| Crystal | Symmetry | Case | Method | Result |
|---|---|---|---|---|
| La2Sc2BiSb | I4mm | - | r2SCAN+rVV10 | atomic volume 29.3 Å^3/atom |
| VLi4I6F | Cm, No. 8 | - | r2SCAN+U+rVV10 shifted to the HSE06 gap | n_∞ 2.06; electronic contribution to the dielectric constant 4.24; 589 nm refractive index 2.41; double refraction at long wavelengths 0.040; birefringence value (Δn) at λ = 589 nm 0.360; absorption threshold for vertical transitions at α = 1 μm⁻¹ 1.97 eV |
| Pd8Pt2Sb | C2/m | 121Sb Mössbauer spectrum | r2SCAN | antimony isomer shift referenced to InSb 1.91 mm/s; Sb Mössbauer quadrupole coupling constant e²qQ 0.86 mm/s; electric field gradient (EFG) V_zz at antimony nuclei -1.96 ×10²¹ V/m²; Sb-site field-gradient asymmetry parameter 0.78 |
| TcK3O3 | Cmcm, No. 63 | - | r2SCAN | m_e* 17.00 m_0 |
| YCo2AsN | Cmcm | - | r2SCAN | stiffness matrix element C11 243 GPa; stiffness matrix element C12 128 GPa; stiffness matrix element C13 109 GPa; stiffness matrix element C22 252 GPa; stiffness matrix element C23 81.7 GPa; stiffness matrix element C33 298 GPa |
| Pd4Ti2ZrAs4 | Pm, No. 6 | - | r2SCAN | E_form -0.81 eV per atom |
| ZrGa2F6 | C2/m, No. 12 | - | r2SCAN+rVV10 | n(Ga 4s) per atom summed over filled states 1.6; mean energy of the filled gallium 4s states measured from the valence band edge -2.98 eV; n(Ga 4p) per atom summed over filled states 0.7; mean energy of the filled gallium 4p states measured from the valence band edge -4.18 eV; n(Zr 4d) per atom summed over filled states 1.5; mean energy of the filled zirconium 4d states measured from the valence band edge -6.80 eV |
| MnCdLi2F6 | R3, No. 146 | - | r2SCAN+U | electric field gradient (EFG) V_zz at cadmium nuclei 4.72 ×10²¹ V/m²; Cd-site field-gradient asymmetry parameter 0.00; electric field gradient (EFG) V_zz at manganese nuclei 1.90 ×10²¹ V/m²; Mn-site field-gradient asymmetry parameter 0.00; Mn quadrupolar coupling constant C_Q (absolute value) 15.2 MHz; maximum manganese nuclear quadrupole resonance (NQR) frequency 4.56 MHz |
| Sr2Pd6InGe | C2/m | - | r2SCAN | n(Ge 4s) per atom summed over filled states 1.4; occupied Ge 4s band centre relative to E_F -9.29 eV; n(Ge 4p) per atom summed over filled states 2.9; occupied Ge 4p band centre relative to E_F -3.40 eV |
| Mo3W2V2 | C2/m, No. 12 | - | r2SCAN | minimum vanadium–tungsten bond distance d_min 2.65 Å; minimum vanadium–molybdenum bond distance d_min 2.66 Å; nearest-neighbour Mo–Mo distance 2.70 Å |
| C12H12Cu3N8 | P-1 | - | r2SCAN+rVV10 shifted to the HSE06 gap | absorption threshold for vertical transitions at α = 1 μm⁻¹ 3.14 eV; calculated E_onset − E_g 0.09 eV; absorption threshold for vertical transitions at α = 10 μm⁻¹ 5.75 eV; direct absorption coefficient at 589 nm 0.00 per μm; η_max of an ideal 0.5 μm thick solar cell (direct transitions only) 2.0 % |
| In7Au4Y3 | C2/m, No. 12 | - | r2SCAN | atomic volume 22.8 Å^3/atom |